DFT results

According to r²SCAN+rVV10, the magnesium cadmium beryllium telluride MgCdBe2Te4 [I-4] has a magnetic moment of 0.0 μB per atom.
According to r2SCAN, intermetallic Ni2Pd3Pt5 [P4/mmm] has a magnetic moment of 0.5 μB per atom.
According to r²SCAN+rVV10, SbAsI6 [R3] has a magnetic moment of 0.0 μB per atom.
At the PBEsol level, Sc2Mg2Zr2Nb4CuAl9 [R-3m] shows a magnetic moment of 0.0 μB per atom.
At the HSE06+D3 level, BiRhO3 [R-3] shows a magnetic moment of 0.0 μB per atom.
At the r²SCAN+rVV10 level, the cesium iridium aluminum antimonide Cs2Ir9Al7Sb2 [P4/nmm] shows a magnetic moment of 0.0 μB per atom.
According to r²SCAN+rVV10, Be3Se2S [Cmc2_1] has a magnetic moment of 0.0 μB per atom.
According to r²SCAN+rVV10, NbVO2F6 [Cm] has a magnetic moment of 0.0 μB per atom.
At the r2SCAN level, ScGeTe3 [P-31m] shows a magnetic moment of 0.0 μB per atom.
At the r2SCAN level, strontium peroxide [I4/mmm] shows a magnetic moment of 0.0 μB per atom.
At the r2SCAN level, the strontium lanthanum zirconium nitride SrLa8Zr7N16 [P1] shows a magnetic moment of 0.0 μB per atom.
At the r²SCAN+rVV10 level, La5Os2Si2Sb2O3Br [P4mm] shows a magnetic moment of 0.0 μB per atom.
According to r²SCAN+rVV10, AsTe2 [C2/m] has a magnetic moment of 0.0 μB per atom.
At the r2SCAN level, Ir2Sn3Ge [R3m] shows a magnetic moment of 0.0 μB per atom.
According to r²SCAN0, BiMg16Si7O31F [R3m] has a magnetic moment of 0.0 μB per atom.
At the HSE06 level, WPN [Pnma] shows a magnetic moment of 0.0 μB per atom.
According to r2SCAN, MgBe3TeSe3 [Pmn21] has a magnetic moment of 0.0 μB per atom.
According to r2SCAN, Y6Ir2O [P21/c] (remark: the magnetic order is undecided) has a magnetic moment of 0.0 μB per atom.
According to r2SCAN, silica [P-62c] has a magnetic moment of 0.0 μB per atom.
At the r2SCAN level, Sr3La5Al4Hf4O24 [R3] (remark: the magnetic order is undecided) shows a magnetic moment of 0.0 μB per atom.
At the r²SCAN+rVV10 level, NaMgB13C [Ima2] shows a magnetic moment of 0.0 μB per atom.
According to r2SCAN, the titanium molybdenum nitride Ti15Mo5N19 [P4/m] has a magnetic moment of 0.0 μB per atom.
According to HSE06, the calcium beryllium vanadium oxide Ca3BeV12O32 [P1] (remark: the magnetic order is undecided) has a magnetic moment of 0.0 μB per atom.
At the r2SCAN level, intermetallic MnCo10Ga4Al5 [I4/m] (remark: the magnetic order is undecided) shows a magnetic moment of 0.3 μB per atom.
According to HSE06, MgBeSi2N4 [Pc] has a magnetic moment of 0.0 μB per atom.
At the r2SCAN level, intermetallic Mn2FeCo5Sn2 [I4/mmm] shows a magnetic moment of 1.9 μB per atom.
According to r2SCAN, Y2Bi12HfRuO24 [R-3] has a magnetic moment of 0.0 μB per atom.
At the r²SCAN+rVV10 level, K3Mn2H2F5 [Immm] shows a magnetic moment of 0.0 μB per atom.
At the r2SCAN level, Hf9C6Sb2 [C2/m] shows a magnetic moment of 0.1 μB per atom.
According to r2SCAN, Cs3CuMgSF4 [P2_1/m] has a magnetic moment of 0.0 μB per atom.
At the optB86b-vdW level, 2H-MoTe2 [P63/mmc] shows a magnetic moment of 0.0 μB per atom.
According to r2SCAN, CsNb9C6Se6 [P-31m] has a magnetic moment of 0.0 μB per atom.